Calculated properties

scission of the Si-N bond of Si(OH)3-NHSiH3 (a Si3N4 model cluster) by HF2⁻ in aqueous solution, 2 extra explicit H2O, [etchant] = 1 M, associative alternative to the lowest pathway found | LC-ωPBE-D3(BJ)/SMD//B3LYP-D4 (remark: this method missed its lab check; ωB97M-V's Si-N barriers are far below those from measured etch rates) | Gibbs free energy barrier at 25 °C (largest rise from the reactants or any preceding minimum): 63.5 kJ/mol
aqueous oxidation of the Si-P bond of Si(OH)3-PH2 (a cluster model of phosphorus-doped silicon) by H2O2, pathway other than the lowest located, oxidation via two or more elementary steps, 3 additional waters treated explicitly, 1 molar etchant | ωB97M-V/SMD//B3LYP-D4 (remark: this method missed its lab check; probably too high, as this functional overestimates saddles with a long O-O bond) | Gibbs free energy barrier at 25 °C (largest rise from the reactants or any preceding minimum): 120.5 kJ/mol
peracetic acid (PAA) oxidation of the Si–Si bond of the Si model cluster SiF3–Si(OH)3 in aqueous solution, 3 additional explicit water molecules, 1 M etchant, stepwise oxidation | LC-ωPBE-D3(BJ)/SMD//B3LYP-D4 (remark: this method missed its lab check) | Gibbs free energy barrier at 25 °C (largest rise from the reactants or any preceding minimum): 53.8 kJ/mol | log10 k (Eyring, per bond, k in s⁻¹, 25 °C, 1 M etchant): 3.4
reaction of H3PO4 with the zirconium silicate model compound ZrF3-OSi(OH)3 to break the Zr–O bond under aqueous conditions, 3 extra explicit H2O, [etchant] = 1 M, incoming ligand coordinates to the metal first | r²SCAN-D4/SMD//B3LYP-D4 (remark: this method missed its lab check; the metal has fewer neighbors than in many solids, so may react far more easily than its film; the metal may hold too few waters; ωB97M-V's barriers on metals are below measured ones; forms with a further bridge, which can be much lower, were left out) | Gibbs free energy barrier at 25 °C (largest rise from the reactants or any preceding minimum): 30.9 kJ/mol | log10 k (Eyring, per bond, k in s⁻¹, 25 °C, 1 M etchant): 7.4